PET-OMat-S+D3(BJ) (machine-learned potential) predicts that Na2ThCl6 (sodium thorium chloride) (P-31m) has an energy of formation of -2.29 eV per atom.

rMS-RPBEl gives intermetallic ScZnIn2 (P4/mmm) an energy of formation of -0.36 eV per atom.

WC predicts that AgIF6 (Fm-3m) (remark: doubtful: it includes the strain energy of another functional's geometry) has an energy of formation of -1.43 eV per atom.

r2SCAN meta-GGA gives W2Nb3C5 (P-6m2) an energy of formation of -0.24 eV per atom.

r2SCAN meta-GGA predicts that intermetallic TaW3Ru2 (Cmmm) has an energy of formation of 0.05 eV per atom.

r2SCAN meta-GGA predicts that Zr2TaSi2 (zirconium tantalum silicide) (P4/mbm) has an energy of formation of -0.89 eV per atom.

HSE06 hybrid DFT gives intermetallic FePt2Zn (P4/mmm) an energy of formation of -0.63 eV per atom.

HSE06 hybrid DFT gives Ga3BP4 (P-4m2) an energy of formation of -0.33 eV per atom.